Computed values

- product complex of the gas-phase silylation Ir(cod)Cp + SiH4 → Ir(SiH3)(cod) + CpH, singlet; cod: 1,5-cyclooctadiene: r2SCAN-D4//ωB97X-D3(BJ) (remark: not checked against measurements) enthalpy at 298 K relative to the separated reactants -10.6 kJ/mol
- monoclinic HfO2 (P21/c), C on O's site next to Y on Hf's site, charge 0, spin 1/2, on the O site with 3 Hf at a mean 2.08 Å, about C1 symmetry, nucleus: Hf with 7 O at 2.04 to 2.24 Å, 3.15 Å from the atom with the most spin: DD-PBE0 on HSE06 geometries (remark: the isotropic part lacks core polarization) isotropic ¹⁷⁷Hf hyperfine coupling a 24.2 MHz, axial ¹⁷⁷Hf hyperfine coupling b (A∥ = a + 2b) 1.68 MHz
- aqueous reaction of water with the SiGe model cluster SiF$_{3}$-Ge(GeH$_{3}$)$_{3}$ that breaks the Si–Ge bond, +3 explicit H2O, pure H2O, associative: B3LYP-D4/C-PCM (remark: this method missed its lab check; ωB97M-V's barriers for Ge and SiGe are far above those from measured etch rates) Gibbs energy rise at 25 °C (between the two points that set ωB97M-V's barrier) 95.1 kJ/mol
- pristine RuAl(110), ordered monolayer of the sulfonic acid C4H10O3S (R-SO3H → RSO3* + ½ H2, R = butyl), 3.19 × 10¹⁴ molecules/cm², 2 per cell: rev-vdW-DF2 (remark: r2SCAN+rVV10's magnetism here may be an artefact) number of gauche bonds in the tails 0 per cell, mean number of bonds to the surface 3 per molecule, mean bond length from the molecule's O to the surface's Al 2.03 Å, mean bond length from the molecule's O to the surface's Ru 2.27 Å
- hydroxylated α-cristobalite SiO$_{2}$(101) (single silanols, 4.9 OH/nm²), band of the Mo-O stretch of O bonded to Mo (one mode per cell) at the reacting site after the step O-MoOCl3* + NH3 → O-MoOCl2(NH2)* + HCl (earlier: MoOCl4 binds at O-H and loses Cl as HCl), simulation cell of 1.6 nm²: PBEsol (remark: the product may have lower forms) mean length of the stretching bonds 1.657 Å
- adsorbate-free α-Al$_{2}$O$_{3}$(1$\bar{1}$02), ordered monolayer of the thiol C18H38S (R-SH → RS* + H*, R = octadecyl, H* on a surface anion), 2.74 × 10¹⁴ molecules/cm², 2 per cell: rev-vdW-DF2 number of gauche bonds in the tails 1 per cell, mean number of bonds to the surface 1 per molecule, mean bond length from the molecule's S to the surface's Al 2.33 Å
- monoclinic ZrO2 (P21/c), Pd on Zr's site, charge -1, spin 1/2, about C1 symmetry, nucleus: O with 3 Zr at 2.15 to 2.36 Å and 1 Pd at 2.19 Å, 2.19 Å from the atom with the most spin: HSE06 isotropic ¹⁷O hyperfine coupling a -12.4 MHz, axial ¹⁷O hyperfine coupling b (A∥ = a + 2b) -2.72 MHz, quadrupole coupling eQVzz/h of ¹⁷O -3.39 MHz, field-gradient asymmetry η 0.19, net spin on the atom (in its Voronoi cell) 0.013 electrons, net s spin on the atom (in its PAW sphere) 0.001 electrons
- rocksalt MgO, Re substitutional on Mg (Re$_{Mg}$), net magnetization 2 μB (q = +3), 3 μB (q = +2): HISS mass-weighted displacement ΔQ between the charge states (+3/+2) 1.06 amu^½ Å, largest displacement of an atom between the charge states (+3/+2) 0.09 Å
- Hf(NH$_{2}$)Cl* → Hf(HCl)(NH)* on Hf/N-terminated HfN(100): r2SCAN+rVV10//rev-vdW-DF2 (remark: this method puts whole depositions too far uphill) reaction energy (each species adsorbed separately) 3.58 eV
- F-terminated Si(100)-(2×1) (one F per dimer atom), C atom (in C2H6N; bonded to 3 H and N; one of 2 alike) of reacted Ti(NMe2)4 (split into C6H18FN3Ti (with F from the slab, with no bond to the surface) and C2H6N (on Si)), 0.85 nm⁻² coverage: HSE06 ΔSCF on r2SCAN+rVV10 geometries (remark: not checked against measurements; other products may be lower) core-level C 1s binding-energy shift (relative to C bonded to 3 H and N in gaseous Ti(NMe2)4, a mean over 8 such atoms) 0.37 eV
- H$_{2}$* → 2 H* on aluminum/cobalt-terminated CoAl(110) precovered with 7.7 chlorine atoms per square nanometre, A = 0.91 nm²: r2SCAN+rVV10//rev-vdW-DF2 (remark: the same calculation in rev-vdW-DF2 missed its lab check on clean surfaces' barriers; the program warned about an electronic state; the slab's lower magnetic state isn't used) reverse activation barrier from the separately adsorbed products 2.41 eV, energy of the transition state relative to the gas-phase reactant 1.06 eV
- F-43m InSb host with silicon incorporated at 3.12% of the antimony lattice positions (4.5×10²⁰ cm⁻³), periodic impurity array (q = 0), undoped r2SCAN+rVV10 latt. params., w/o SOC: LAK on r2SCAN geometries (remark: the same calculation in HSE06 missed its lab check) theoretical change in the band gap on doping (between the host-like band edges) 0.000 eV
- B on Si's site near the interface of nitrided SiO2 on the polar faces of 4H-SiC, 3.7 Å into the 4H-SiC from interface 1, the Si face, (0001), of 4H-SiC against nitrided SiO2: HISS (remark: one site in one model; shallow levels aren't counted) stable charge with the Fermi level at the VBM of 4H-SiC 0.00 e, stable charge with the Fermi level at the CBM of 4H-SiC -1 e
- Co (Fm$\bar{3}$m), isolated [111] wire in vacuum, 0.83 nm in diameter,, 31-atom repeat unit: r2SCAN on rescaled PBEsol geometries (remark: this method missed its lab check on elements' work functions) work function 4.18 eV
- pristine Ir(111) slab, band of the bend of IrH bonded to 9 Ir and Si (one mode per cell) at the reacting site after the step SiH2Cl* → SiH2* + Cl* (earlier: SiH2Cl2 dissociates at its bond to Cl), simulation cell of 1.0 nm²: rev-vdW-DF2 (remark: not checked against measurements; one H had left the Si atom beforehand, which the equation doesn't show; the product may have lower forms) infrared intensity (per cell, field normal to the surface) 0.0 km/mol
- amorphous indium gallium zinc oxide with an atomic ratio of In:Ga:Zn = 5:1:6, O atom (bonded to 1 In, 1 Ga and 2 Zn; 3.38 Å from the defect) at interstitial H (charge -1; as a hydroxyl; nearest metals Zn at 2.3 Å, Zn at 2.4 Å, Zn at 2.5 Å, In at 2.9 Å and Zn at 2.9 Å): r2SCAN (remark: not checked against measurements; a learned potential made the glass; it may ionize in a larger cell; metals trap two of the electrons, and in HSE06 such forms are almost never as stable as charge +1; includes a lasting rearrangement of the glass; without the cell's charged background, about 0.2 eV higher per unit of positive charge; with the core hole its sign may differ) initial-state O 1s binding-energy shift (relative to its element's mean in the defect-free film) 0.40 eV, initial-state O 1s binding-energy shift (relative to the same atom without the defect) -0.09 eV
- Ar migration along the Ti-terminated Rh(111)/TiN(111) coincidence interface, 16:13 supercell match, relative rotation 13.9°, with the strain (-0.4% and -0.4%) applied to TiN: RPBE (remark: the same calculation in r2SCAN missed its lab check; an idealized interface) activation energy including any defect formation (along [-101]) 2.31 eV, activation energy including any defect formation (along [1-21]) 2.31 eV, activation energy in the easiest direction minus the bulk's -0.23 eV, activation energy in the easiest direction minus the bulk's, plus the segregation energy -1.05 eV
- reaction Co(CH$_{2}$CHCH$_{2}$)(CO)$_{3}$* → Co(CO)$_{3}$* + CH$_{2}$CHCH$_{2}$* on the Co/Si termination of CoSi(100) precovered by H at 15.4 per nm², A = 1.56 nm²: harmonic transition-state theory on RPBE//rev-vdW-DF2 (remark: DFT didn't follow the whole path; may be too fast, as any rise to the separated fragments isn't counted) log10 of the reaction probability per collision from the gas (300 °C, if the layer doesn't block it) -21.9
- O DB with two Al back bonds near the amorphous Al$_{2}$O$_{3}$/monolayer MoS$_{2}$ interface, 1.3 angstroms inside the Al$_{2}$O$_{3}$ (amorphous) from interface 1: r2SCAN+rVV10 (remark: one site in one model; a metastable level in HSE06; the defect moves or rebonds away from this site; includes a wider rearrangement of the stack; its depth differs with its charge; the same calculation in HSE06 missed its lab check) transition level above valence band of monolayer MoS2 (+1/0) 0.53 eV
- gas-phase dissociative ionization e⁻ + MgCp(OtBu) → Mg(OtBu)⁺ (rearranged) + Cp + 2 e⁻: ωB97M-V//ωB97X-D3(BJ) (remark: not checked against measurements) thermochemical threshold energy at 0 K 10.57 eV
- amorphous Ga-Zn mixed oxide with a molar Ga-to-Zn ratio of 2:1, O atom (bonded to 2 Ga and 2 Zn; 3.98 Å from the defect) at an O vacancy (charge +2; the missing O was bonded to 2 Ga and 1 Zn; nearest metals Ga at 2.1 Å, Zn at 2.1 Å, Ga at 2.5 Å, Zn at 2.8 Å and Ga at 3.1 Å): HSE06 on r2SCAN geometries (remark: such values missed their lab check; a learned potential made the glass; includes a lasting rearrangement of the glass) quadrupole coupling C_Q of ¹⁷O 2.28 MHz
- luzonite Ga$_{0.75}$Al$_{0.25}$As, C substitutional on Ga (C$_{Ga}$), atomically ordered alloy: HSE06 (remark: a charge may not be stable; this method missed its lab check on levels) emission width at 300 K (hole capture at charge 0) 0.22 eV
- amorphous In-Zn oxide (In:Zn = 5:1), O atom (bonded to 4 In at 2.16 to 2.43 Å), defect-free, quenched sample 4: HSE06 on r2SCAN geometries (remark: such values missed their lab check; a learned potential made the glass) quadrupole coupling C_Q of ¹⁷O 2.34 MHz
- amorphous Ga-Zn oxide (Ga:Zn = 1:5), Zn atom (bonded to 4 O; 3.65 Å from the defect) at an O vacancy holding two H (charge 0; as two H on metals; the missing O was bonded to 1 Ga and 3 Zn; nearest metals Ga at 1.8 Å, Zn at 2.0 Å, Zn at 2.7 Å, Zn at 2.8 Å and Zn at 3.1 Å): r2SCAN (remark: not checked against measurements; a learned potential made the glass; with the core hole its sign may differ) initial-state Zn 1s binding-energy shift (relative to its element's mean in the defect-free film) 0.12 eV, initial-state Zn 1s binding-energy shift (relative to the same atom without the defect) 0.36 eV
- diffusion of the interstitial F along the Σ11 (113)[1-10] symmetric tilt grain boundary in fluorite NiSi2: PBEsol (remark: not checked against measurements; some host atoms leave their sites in the lowest form) migration barrier (along [1-10]) 1.65 eV, migration barrier (along [33-2]) 2.05 eV, migration barrier in the easiest direction minus the bulk's 0.49 eV, migration barrier in the easiest direction minus the bulk's, plus the segregation energy -1.56 eV
- Al (Fm$\bar{3}$m), interstitial P atom (P$_{i}$), phosphorus in its most stable position, adjacent to 6 Al, with off-site displacement of host Al: r2SCAN shortest P-Al distance 2.24 Å, distance of P from the nearest ideal Al site (a vacated one) 1.47 Å
- amorphous indium gallium zinc oxide with an atomic ratio of In:Ga:Zn = 3:2:1, O atom (bonded to 3 In; 3.67 Å from the defect) at an O vacancy (charge +2; the missing O was bonded to 4 In; nearest metals In at 2.4 Å, In at 2.4 Å, In at 2.6 Å, In at 2.7 Å and Ga at 3.3 Å): HSE06 on r2SCAN geometries (remark: such values missed their lab check; a learned potential made the glass; includes a lasting rearrangement of the glass) quadrupole coupling C_Q of ¹⁷O 5.60 MHz
- monoclinic As$_{2}$Se$_{3}$, Ge substitutional on Se (Ge$_{Se}$), occupying 4e with 2 As neighbours at an average 2.43 Å: DD-RSH-CAM (remark: a charge may not be stable) transition level above valence band (+4/+2) 0.10 eV, transition level below conduction band (+4/+2) 2.06 eV
- amorphous In-Ga-Zn oxide (In:Ga:Zn = 1:4:1), O atom (bonded to 3 Ga; 2.96 Å from the defect) at an O vacancy (charge 0; the missing O was bonded to 2 Ga and 1 Zn; nearest metals Zn at 1.3 Å, Ga at 1.5 Å, Ga at 2.9 Å, Ga at 3.2 Å and Ga at 3.3 Å): r2SCAN (remark: not checked against measurements; a learned potential made the glass; with the core hole its sign may differ) initial-state O 1s binding-energy shift (relative to its element's mean in the defect-free film) 0.71 eV, initial-state O 1s binding-energy shift (relative to the same atom without the defect) 0.04 eV
- Al$_{2}$SiO$_{5}$ in non-crystalline form, reaction Si-O + H2 → Si-H + H-O of one molecule with one Si-O bond, for the bond with the lowest-energy transition state found: rev-vdW-DF2 on r2SCAN+rVV10 geometries (remark: barely checked against measurements; a learned potential made the glass; probably about 0.2 eV too low, to judge by coupled cluster on molecules; the search is unsure in glasses with a metal; the attacked bond doesn't fully break) activation barrier (from the molecule's lowest state beside the bond) 1.14 eV
- TiRu (Pm$\bar{3}$m), Sb diffusing by the vacancy mechanism, substitutional on the Ru site, paired with V_Ru: RPBE on r2SCAN geometries (remark: the same calculation in r2SCAN missed its lab check; a structure wasn't relaxed in its final electronic state; an upper bound) activation energy of diffusion at a fixed vacancy concentration 3.68 eV
- cubic Y$_{2}$O$_{3}$ (Ia$\bar{3}$), H–Al complex (H$_{i}$–Al$_{Y}$), charge +2, spin 1/2, on the Y site with 6 O at a mean 2.28 Å, about C1 symmetry, nucleus: O with 1 Al at 1.82 Å and 3 Y at 2.37 to 2.60 Å, 2.83 Å from the atom with the most spin: HSE06 isotropic ¹⁷O hyperfine coupling a -7.41 MHz, axial ¹⁷O hyperfine coupling b (A∥ = a + 2b) -8.88 MHz, quadrupole coupling eQVzz/h of ¹⁷O -2.46 MHz, field-gradient asymmetry η 0.29, net spin on the atom (in its Voronoi cell) 0.050 electrons, net s spin on the atom (in its PAW sphere) 0.001 electrons